At the PBE+U level, LiMgFeF<sub>6</sub> (P4<sub>2</sub>nm, #102) (element: Li) shows an average binding energy of the Li atoms of 6.20 eV/atom, an average voltage for full Li extraction of 6.20 V and a ΔV/V<sub>0</sub> on Li insertion (V<sub>0</sub> = volume of the Li-free host) of -2.1 %.